First-principles data

compound & space group & case & functional & result \\
\hline
Hf$_2$PtNi & Amm2, #38 & - & r2SCAN+rVV10 & electronic density of states near the Fermi level (within about 0.2 eV) 0.531 states/eV per atom; mean magnitude of the group velocity on the Fermi surface 3.861 10⁵ m/s \\
Ir$_3$Pd$_3$Ge$_2$Si & Amm2, #38 & - & r2SCAN meta-GGA & electronic density of states near the Fermi level (within about 0.2 eV) 0.406 states/eV per atom \\
WRuCoIr & Pmmm, #47 & - & DFT-LDA & electronic density of states near the Fermi level (within about 0.2 eV) 0.539 states/eV per atom; mean magnitude of the group velocity on the Fermi surface 4.690 10⁵ m/s \\
La2PtCuC & P4/mmm & - & HISS & electronic density of states near the Fermi level (within about 0.2 eV) 0.634 states/eV per atom \\
Sc$_2$RuNi & P4/mmm, #123 & 5 GPa & AM05 & electronic density of states near the Fermi level (within about 0.2 eV) 0.409 states/eV per atom \\
ZrNbSe$_4$ & I$\bar{4}$m2, #119 & [001] axis strained uniaxially by -1.5% & DFT (PBEsol) & electronic density of states near the Fermi level (within about 0.2 eV) 0.379 states/eV per atom; Drude plasma energy ħω_p averaged over directions 3.133 eV; basal-plane Drude plasma energy ħω_p 3.394 eV; direction-averaged ρλ 24.49 10⁻¹⁶ Ω m²; ρ$_{0λ}$ within the basal plane 21.02 10⁻¹⁶ Ω m²; ρλ along the c-axis 36.60 10⁻¹⁶ Ω m² \\
ScPt2Sn & P4/mmm & - & OFR2 & electronic density of states near the Fermi level (within about 0.2 eV) 0.494 states/eV per atom; mean magnitude of the group velocity on the Fermi surface 5.584 10⁵ m/s \\
fluorite-type PtAl$_2$ & Fm$\bar{3}$m, #225 & [111] axis strained uniaxially by +2.4% & rVV10+SOC & electronic density of states near the Fermi level (within about 0.2 eV) 0.413 states/eV per atom; mean magnitude of the group velocity on the Fermi surface 9.138 10⁵ m/s; E(ε) − E(0) 3.488 meV atom⁻¹; longitudinal stress in uniaxial tension (+) or compression (−) 2.543 GPa \\
YZnSi & I4$_1$md, #109 & constrained to the LaZnSi lattice & r2SCAN+D3(BJ)-ATM+SOC & electronic density of states near the Fermi level (within about 0.2 eV) 0.403 states/eV per atom \\
TaSnSe$_2$ & P$\bar{6}$m2, #187 & - & SCAN+rVV10 & electronic density of states near the Fermi level (within about 0.2 eV) 0.349 states/eV per atom; mean magnitude of the group velocity on the Fermi surface 5.586 10⁵ m/s \\
AgAl$_5$ & C2/m, #12 & constrained to the NiAl$_5$ lattice & optB86b-vdW & electronic density of states near the Fermi level (within about 0.2 eV) 0.366 states/eV per atom \\
IrB4 & R-3m & - & HISS+SOC & electronic density of states near the Fermi level (within about 0.2 eV) 0.228 states/eV per atom \\